First-principles data

rev-vdW-DF2 run on reaction Rh(Me-amd)(CO)2* → Rh(CO)2* + Me-amd* on Rh(111) precovered with 10.2 Si per nm², 1.57 nm² cell, Me-amd: N,N'-dimethylacetamidinate (remark: the surface itself rearranges) finished: length of the breaking Rh-N bond in the transition state = 2.57 Å, magnitude of the imaginary frequency at the transition state in the rigid-slab approximation = 60 cm⁻¹, net atomic Bader charges summed over the adsorbate in the transition state = -1.07 e, zero-point energy contribution to the forward activation barrier = -0.01 eV